First-principles data

At the r2SCAN+rVV10 level, a TaRu (101)/cadmium telluride (100) junction (remark: this method failed a lab check: work of separation) shows a work of separation per unit area of 2.05 J m⁻².

According to r2SCAN+rVV10, a magnesium diboride (10-11)/Ta2Se (001) junction has a work of separation per unit area of 0.687 J m⁻², a shortest film–substrate distance of 2.35 angstrom and a work function of MgB2 minus that of Ta2Se of -0.185 eV.

At the r2SCAN+rVV10 level, an yttrium tantalate (010)/germanium (111) junction shows a work of separation per unit area of 0.697 J m⁻², a shortest film–substrate distance of 2.05 angstrom and an interface dipole (ID) of -0.837 eV.

According to r2SCAN+rVV10, an aluminum phosphide (100)/RbNdS2 (10-14) junction, fit 2 has a work of separation per unit area of 0.339 J m⁻², a shortest film–substrate distance of 2.14 angstrom and an interface dipole (ID) of 1.53 eV.

At the r2SCAN+rVV10 level, P63/mcm Ta5N6(0001) on P63/mmc Ta2GaC(0001) shows a work of separation per unit area of 3.07 J m⁻², a shortest film–substrate distance of 2.97 angstrom and a work function of Ta5N6 minus that of Ta2GaC of -1.17 eV.

At the r2SCAN+rVV10 level, a RbSmS2 (10-14)/barium stannate (110) junction shows a work of separation per unit area of 0.806 J m⁻², a shortest film–substrate distance of 2.32 angstrom and an interface dipole (ID) of -0.225 eV.

According to r2SCAN+rVV10, a PdCoO2 (0001)/platinum (111) junction has a work of separation per unit area of 4.70 J m⁻², a shortest film–substrate distance of 2.76 angstrom and a work function of PdCoO2 minus that of Pt of -1.23 eV.

At the r2SCAN+rVV10 level, Ru(0001) on YVO4(110) (zircon structure) (remark: this method failed a lab check: a work of adhesion's change between two substrates) shows an interface separation energy of 1.13 J m⁻², an interfacial work of adhesion (bounded above by 2γ of the metal) of 1.13 J m⁻² and a wetting angle of 131 deg.

At the r2SCAN+rVV10 level, P63/mmc La(0001) on Fm-3m CdF2(111) (remark: this method failed a lab check: work of separation) shows a work of separation per unit area of 2.07 J m⁻².

At the r2SCAN+rVV10 level, Pnma Sb2S3(100) on P4/nmm BiOCl(001) shows a work of separation per unit area of 0.218 J m⁻², a shortest film–substrate distance of 3.34 angstrom and an interface dipole (ID) of -0.0249 eV.

At the r2SCAN+rVV10 level, a cubic copper(I) iodide (110)/barium stannate (110) junction, fit 4 shows a work of separation per unit area of 0.498 J m⁻², a shortest film–substrate distance of 1.92 angstrom and an interface dipole (ID) of 0.196 eV.

According to r2SCAN+rVV10, a SrZrN2 (10-14)/strontium fluoride (110) junction has a work of separation per unit area of 0.623 J m⁻², a shortest film–substrate distance of 2.48 angstrom and an interface dipole (ID) of 0.487 eV.